{"formula": "HfNbGaC", "sg": "P6_3mc", "case": "compare: mixture", "xc": "BEEF-vdW against the same mixture relaxed again", "BEEF-vdW decomposition energy ΔE_d (compound minus competing-phase mixture) [meV/atom]": -16}